Computed values

We ran PET-OMat-S (machine-learned potential) on Hf4Ni4BiSb3 (Fmm2) (remark: doubtful: it includes the strain energy of another functional's geometry) and found that its mixing energy relative to HfNiBi and HfNiSb in the Pmma structure is -2.618 meV per atom.